Calculated properties

DFT-r2SCAN gives O at the bcc W Σ5 (210)[001] symmetric tilt GB (solute concentration at the boundary of 1 atom/0.90 nm²) (remark: not checked against measurements) an E_seg^FS of an interstitial solute from bulk W, solute kept at its as-cleaved position (negative = bound) of -5.46 eV.